Simulation summary

crystal & symmetry & case & theory & remark & electron affinity (EA) [eV] & lab value \\
\hline
ordered Sn0.5Ge0.5Se2 & - & freestanding sheet & LAK & - & 5.34 & - \\
monoclinic MoW2S3Se3 & Cm, No. 8 & freestanding sheet, 1 layer & HSE06@PBE & doubtful & 3.45 & - \\
ScAl3O6 & P-3m1 & (10-10) surface, 5.4 Å film & PBE & - & 3.35 & - \\
monoclinic Mo2WS6 & Cm, No. 8 & freestanding sheet, 2 layers & HSE06@PBE & doubtful & 3.67 & - \\
orthorhombic silicon carbide (SiC) & Ama2, No. 40 & (100) slab, 8.6 Å film & AM05 & - & 4.90 & SiC (6H, P63mc): electron affinity 3.45 eV \\
BiSb3Se2Te4 & - & freestanding sheet & PBEsol & - & 4.44 & - \\
orthorhombic ordered Mg0.8Zn0.2O (010) surface & Immm, No. 71 & 4.2 Å film & LDA & - & 2.72 & - \\
orthorhombic silver nitrite (AgNO2) & Imm2, No. 44 & freestanding sheet, 5 layers & optB86b-vdW & - & 5.73 & - \\